Simulation summary

With HSE06 on r²SCAN geometries, we obtain for an O atom (neighbours Ga at 1.91 Å (which has 3 O), Zn at 2.12 Å (4 O), In at 2.21 Å (4 O), In at 2.27 Å (5 O); 2.45 Å from the defect) at an O vacancy (charge +1; the missing O was bonded to 2 In and 1 Ga; nearest metals Ga at 1.7 Å, In at 2.0 Å, In at 2.3 Å, Ga at 3.3 Å and Zn at 3.8 Å) in amorphous InGaZnO₄ with a low mass density of 4.75 g cm⁻³ (remark: not checked against measurements; a learned potential made the glass; this form is never the stable one in HSE06) a ¹⁷O isotropic hyperfine coupling constant of -85.0 MHz, a ¹⁷O hyperfine tensor eigenvalue closest to zero of -73.0 MHz, a ¹⁷O hyperfine tensor eigenvalue of second-largest magnitude of -73.0 MHz and a largest-magnitude principal component of the oxygen-17 hyperfine interaction of -111 MHz.